Computed values

Formula	Space group	Case	Functional	Remark	Result
amorphous In-Ga-Zn oxide (In:Ga:Zn = 4:2:3)	-	In atom (bonded to 5 O; 2.65 Å from the defect) at an O vacancy holding one H (charge -1; as H on metal; the missing O was bonded to 1 In, 1 Ga and 2 Zn; nearest metals Zn at 1.6 Å, Ga at 1.7 Å, Zn at 2.0 Å, In at 2.6 Å and Zn at 3.2 Å)	LAK on r²SCAN geometries	such values missed their lab check, which had only other elements; a learned potential made the glass; it may ionize in a larger cell; metals trap two of the electrons, and in HSE06 such forms are almost never as stable as charge +1	C_Q (e²qQ/h) of ¹¹⁵In 190 MHz
monoclinic hafnium oxide	-	sulfur–barium complex (S_O–Ba_Hf), charge +1, spin 1/2, on the O site with 3 Hf at a mean 2.08 Å, about C1 symmetry, nucleus: O with 3 Hf at 2.04 to 2.13 Å, 2.46 Å from the atom with the most spin	PBEsol on HSE06 geometries	this charge is never the stable one	isotropic ¹⁷O hyperfine constant A_iso -22.1 MHz; axial component of the ¹⁷O hyperfine tensor, (A∥ − A_iso)/2 -15.7 MHz; ¹⁷O nuclear quadrupole coupling e²Qq/h 1.18 MHz; Voronoi spin population of the atom 0.102 electrons
Sc2Al	P63/mmc	randomly placed Al vacancies, 5.9 per 100 lattice sites, or 18% of the Al sites, atoms at rest, averaged over directions	r²SCAN + Kubo-Greenwood on PBEsol geometries	many defects may have changed form on relaxing	ρ_res 172 μΩ·cm; specific residual resistivity of the defects ρ_0/c 29 μΩ cm per % of sites
wurtzite zinc oxide	P63mc	tellurium-for-oxygen substitution, net spin 0 μB at charge +6 and 1 μB at charge +5	r2SCAN	the same atoms are lower as another defect; it has rearranged away from the named sites; one charge is never the lowest (negative U); an unsure charge correction; from an extrapolated curve; such values missed their lab check	relaxation energy in charge state +6, from the equilibrium geometry of charge state +5 1.94 eV; relaxation energy in charge state +5, from the equilibrium geometry of charge state +6 2.11 eV
gaseous ZrCp(NMe2)	-	name: (cyclopentadienyl)(dimethylamido)zirconium	binary-encounter-Bethe (BEB) theory on G0W0 levels//ωB97X-D3(BJ)	not checked against measurements	electron-impact ionization rate constant (Maxwellian EEDF, T_e = 2 eV) 3.7e-15 m³/s; electron-impact ionization rate constant (Maxwellian EEDF, T_e = 3 eV) 1.6e-14 m³/s; electron-impact ionization rate constant (Maxwellian EEDF, T_e = 5 eV) 6.3e-14 m³/s; electron-impact ionization rate constant (Maxwellian EEDF, T_e = 10 eV) 2.4e-13 m³/s
ordered Ga0.5Al0.5Sb	P-4m2	zirconium-for-aluminum substitution, an ordered alloy	r²SCAN+rVV10	-	zirconium Bader net charge at a total defect charge of +1 1.57 e; zirconium Bader net charge at a total defect charge of 0 1.42 e
Si40C44H60 model of a-SiC:H at 42 at% H	-	reaction Si-H + CH3OH → Si-OCH3 + H2 of one molecule with one Si-H bond, at one 1.48 Å bond picked as typical, with the attacked Si bonded to 1 H and 3 C, and the leaving H to 1 Si	PBE0-D3(BJ) on r²SCAN+rVV10 geometries	barely checked against measurements; the glass is a bond-switching model; probably about 0.2 eV too low, to judge by coupled cluster on molecules	E_TS (vs. free gas + empty glass) 2.44 eV; barrier to reaction from the molecule's energetically most favourable state beside the bond 2.50 eV
Ni substituting for Si at the coincidence interface of Si-terminated NiSi2(111) with N-terminated TiN(111)	-	substituting for Si 2.0 Å from the interface plane, one antisite atom per 0.88 nm², matched at 7:12 surface cells, rotated by 10.9°, TiN strained by -2.8% and -2.8%	r2SCAN	not checked against measurements; an idealized interface, with no sites tried inside the TiN	solute binding energy relative to a substitutional site in bulk NiSi2, negative if bound 0.68 eV
decomposition of Al(C2H5)3* to Al(C2H5)2* + C2H5* on acac-covered Al/Ni-terminated NiAl(110) at 2.4 acac/nm²	-	1.64 nm² cell, acac: acetylacetonate	optB88-vdW//rev-vdW-DF2	the same calculation in rev-vdW-DF2 missed its lab check on clean surfaces' barriers; it binds differently on the clean surface; the clean surface's cell may differ in width	ΔE_TS relative to the clean surface (gas-phase reference for both) 1.01 eV
a-SiO2 (4.1 OH/nm²)	-	reaction O-H* + SiH3(NsBu2) → O-SiH3* + HNsBu2 (first ligand exchange; NsBu2 = di-sec-butylamido), 1.45 nm² cell	r²SCAN+rVV10	one patch of a glass that a learned potential made	d(Si–O) of the new bond in the product 1.66 Å
atomic F on the Si-terminated IrSi(011) surface	-	axes b < a < c, 1.3 F atoms/nm², most stable site	r²SCAN+rVV10 on rescaled rev-vdW-DF2 geometries	the same calculation in rev-vdW-DF2 missed its lab check on pure metals	reaction energy of HF(g) → F* + ½ H2(g), negative if exothermic -1.82 eV
a-In–Ga–Zn–O with cation ratio In:Ga:Zn = 1:2:1	-	O atom (of a hydroxyl; neighbours Ga at 1.89 Å (which has 5 O), Zn at 2.00 Å (4 O); H at 0.976 Å; 0.98 Å from the defect) at interstitial H (charge +1; as a hydroxyl; nearest metals Ga at 2.4 Å, Zn at 2.6 Å, Ga at 2.7 Å, Ga at 3.3 Å and In at 3.4 Å)	r²SCAN with half a core hole	such values missed their lab check; a learned potential made the glass	O K-edge NEXAFS onset shift referenced to the same atom without the defect 3.00 eV; ΔE_centroid (O K-edge XAS, relative to the same atom without the defect) 1.57 eV
bare monoclinic ZrO2(-111)	-	F atom (bonded to S, and to Zr of the surface) of intact adsorbed SF6, coverage 0.75 per nm²	PBEsol ΔSCF on r²SCAN+rVV10 geometries	not checked against measurements; less sure, as electrons probably drifted into a level that the hole pulls down	F 1s binding energy shift relative to F bonded to S in gas-phase SF6 -0.90 eV
ZrSiO4 (zirconium silicate)	I41/amd	strontium-for-zirconium substitution	HSE06	-	nearest-neighbor Sr-O distance (charge state 0) 2.25 Å; Sr off-site displacement, q = 0 0.20 Å; nearest-neighbor Sr-O distance (charge state -2) 2.32 Å; Sr off-site displacement, q = -2 0.00 Å
initially clean W(110) after adsorption of 4.7 S atoms per nm²	-	reaction S(g) → S(surface), 0.85 nm² cell	r²SCAN+rVV10	this method missed its lab check	mean ΔE_rxn from zero up to this coverage -6.49 eV
monoclinic β-Ga2O3 (C2/m) with 1.11% of the O atoms replaced by Se (6.3×10²⁰ cm⁻³)	-	periodic array of neutral dopants, site beside 3 Ga (1 of them tetrahedral), at the undoped r2SCAN lattice, no spin-orbit coupling	LAK on r²SCAN geometries	not checked against measurements	electron–dopant scattering potential (rms matrix element × cell volume) for states 0.56 Å⁻¹ apart and 0.92 eV from the band edge 14 eV Å³
bare Cu(100) slab	-	one impact of a neutral 50 eV Ar atom, incident along the normal, on a line that passes 0.95 Å from Cu at the top and 1.75 Å from Cu at the top, slab at 0 K, at the moment of the greatest force on the projectile	r2SCAN	not checked against measurements; one trajectory, not a mean	potential energy with respect to the substrate at rest and the projectile at infinite separation 19.80 eV
bare α-Al2O3(0001)	-	surface Al atom (bonded to 3 O, and to F of the adsorbate; 0.2 Å above the adsorbate-free surface's top heavy atom) beside intact adsorbed CH3F, coverage 0.73 per nm²	r²SCAN+rVV10	-	minimum bond distance r_min(Al–O) 1.70 Å; longest Al–O bond length 1.71 Å; distance from surface Al to the bonded F atom of the adsorbate 1.89 Å
first intermediate of Si–O bond scission in SiF3-OSi(OH)3 (SiO2 cluster model) by HF in water	-	2 further explicit waters, etchant at 1 mol/L, associative path; at this point: adduct	ωB97M-V/SMD//B3LYP-D4	-	WBI(Si–O_leaving) 0.67; q_IAO(central Si) 2.06 e; partial charge on the leaving oxygen from intrinsic atomic orbital analysis -1.03 e
Mo2C (dimolybdenum carbide)	Pbcn	vacancy-assisted potassium migration, on Mo's site, paired with a vacancy of Mo, axes a < c < b	optB86b-vdW on r²SCAN geometries	the same calculation in r2SCAN missed its lab check	activation energy of diffusion at a fixed vacancy concentration 2.15 eV
ferroelectric Pca2_1 Hf0.5Zr0.5O2(001) film sandwiched between Cu(110) electrodes under short-circuit conditions	-	8 cation planes thick, ordered alloy, fcc Cu strained to fit the film, abrupt single-domain model, polarization counted from cubic fluorite	PBEsol on r²SCAN+rVV10 geometries	not checked against measurements	out-of-plane electric field in the film (negative when opposite to the polarization) 2.5 MV/cm
Sr- and Nb-codoped o-HfO2 (Pca2₁), Sr at 3.12% and Nb at 6.25% of the cation sublattice	-	stress-free, one quasi-random Hf29Nb2SrO64 cell, single domain, axis 1 the long one and 3 along the polarization as counted from fluorite	r²SCAN+rVV10	not checked against measurements	second-order elastic constant C44 94 GPa; second-order elastic constant C55 94 GPa; second-order elastic constant C66 135 GPa
product-complex minimum on the gas-phase potential energy surface for the protolysis Hf(CH3O)3F + HF → Hf(CH3O)2F2 + CH3OH	-	singlet	PW6B95-D3(BJ)//ωB97X-D3(BJ)	not checked against measurements	enthalpy relative to the separated reactants at 298 K -103.8 kJ mol⁻¹
HfSiO4	I41/amd	N on O's site next to a vacancy of O, charge +2, Cs symmetry	PBEsol at r²SCAN's lattice	-	N-Si bond distance at the defect site 1.762 Å